DFT results

## tetragonal mercury beryllium telluride (HgBeTe2) (I-42d), carriers: electrons
PBEsol, with HSE06's band energies results
remark: not converged
c-axis electron mobility (tetragonal, trigonal or hexagonal): 91 cm²/(V s)